Computed values

compound; space group; functional; result; measured
Ni2O(PO4); Pnma; r2SCAN+U; average volume per atom 10.3 Å3/atom; -
Ba2HO10Ru3; P2_12_12_1; r2SCAN; "average atomic basin volume of barium from Bader analysis 24.0 Å³; average atomic basin volume of ruthenium from Bader analysis 9.9 Å³; average atomic basin volume of oxygen from Bader analysis 13.4 Å³; average atomic basin volume of hydrogen from Bader analysis 2.6 Å³"; -
magnesium silicide; P4/nmm; r2SCAN; "real relative permittivity (n² − k²) at 633 nm 29; imaginary permittivity ε″ at 633 nm 19"; -
MnO6PdY2; P2_1/c; r2SCAN+U; "hole effective mass along [001] 0.63 m_e; m*_h,b 1.1 m_e; effective mass of holes normal to the (100) plane 1.5 m_e"; -
LaO9Ta3; P2_1/m; HSE06; "theoretical smallest direct gap 4.80 eV; theoretical E_g (with SOC) 4.65 eV; theoretical minimum direct band gap with spin-orbit coupling 4.77 eV"; LaO9Ta3 (perovskite): band gap 3.87 eV
AuGa4Rh; Imma; r2SCAN; "number of electrons in occupied 4p states per Ga atom 2.0; occupied Ga 4p band center relative to the Fermi level -3.83 eV"; -
Mn4TaV3; Pmmm; r2SCAN; "shortest V–Mn bond length 2.55 angstrom; shortest Ta–Mn bond length 2.60 angstrom"; -
CoCuMn4S8; F-43m; r2SCAN; N(E_F) 0.31 per eV per atom; -
Ga4LaZn; Cmcm; r2SCAN; "absorption cross section per particle volume (C_abs/V) for a small sphere immersed in water, 400 to 700 nm 11 μm²/μm³; absorption cross section per particle volume (C_abs/V) for a small sphere immersed in water, 700 to 1350 nm 2.8 μm²/μm³"; -
C6H14Cl2N2O2Zn; P-1; r2SCAN+rVV10; theoretical energy band gap 4.68 eV; -
NiCoP2S6; C2; r2SCAN+rVV10; "B/G 1.63; longitudinal wave velocity 4.66 km s⁻¹; transverse wave speed c_T 2.71 km s⁻¹; v_m 3.00 km s⁻¹; Debye temperature T_D 337 K; κ_L,min 0.79 W/m-K"; -
CuN2Ti4; Cmcm; r2SCAN; "imaginary dielectric function ε_2 (interband only) at 3 eV 13; imaginary dielectric function ε_2 (interband only) at 5 eV 8.2"; -
AcCsO8Se2; P-3; r2SCAN shifted to the HSE06 gap; "static index of refraction (electronic only) 1.60; optical dielectric constant 2.56; RI at 589 nm 1.62; birefringence in the long-wavelength limit 0.032; 589 nm birefringence 0.034; constringence 56"; -
CrP3O9; P21/c; r2SCAN+U; electron band mass 4.20 m_e; -
RhSSe2Th4; P2/m; r2SCAN+rVV10; average volume per atom 25.6 Å3/atom; -
Pd2AuTe3; P-3m1; r2SCAN; average volume per atom 23.6 Å3/atom; -
Ag5Sb; Amm2; r2SCAN; "average atomic basin volume of silver from Bader analysis 18.1 Å³; average atomic basin volume of antimony from Bader analysis 23.6 Å³"; -
Y6GeSi2Te3; C2/m; r2SCAN+rVV10; ρλ product along the least favorable axis 89.4 ×10⁻¹⁶ Ω m²; -
AgCl6Cs2V; C2/m; r2SCAN+U+rVV10 shifted to the HSE06 gap; "index of refraction at 589 nm for light polarized almost perpendicular to the ac-plane 1.83; refractive index at 589 nm in a direction 10° from the a axis 1.83; refractive index n for 589 nm light polarised almost normal to the a–b plane 1.93"; -
Au6Pd5; Cmmm; r2SCAN; N(E_F) 0.55 per eV per atom; -
CdCl6Cs3K; R-3c; r2SCAN+rVV10; "m_n* parallel to the (001) plane 0.56 m_e; electron mass parallel to the c-axis 0.51 m_e"; -
Au3La3Sb4; I-43d; r2SCAN+rVV10; "magnitude of e²qQ/h at the Sb site 330 MHz; frequency of the uppermost Sb NQR line 99.1 MHz"; -
LAO; P-1; r2SCAN shifted to the HSE06 gap; "direct absorption onset at α = 1 μm⁻¹ 6.28 eV; theoretical excess of the optical onset over the energy gap 0.26 eV; direct absorption onset at α = 10 μm⁻¹ 6.56 eV; absorption coefficient at 589 nm from direct transitions 0.00 per μm; ideal PCE at 0.5 μm absorber thickness (direct transitions only) 0.0 %"; -
Cs2S2SeTi; Cmcm; r2SCAN+SOC; "valence-band spin splitting Δ_v 0.00 meV; valence-band linear Rashba/Dresselhaus spin-splitting coefficient 0.00 eV Å; magnitude of the conduction-band spin splitting 0.00 meV; spin-splitting parameter α of the conduction band 0.00 eV Å"; -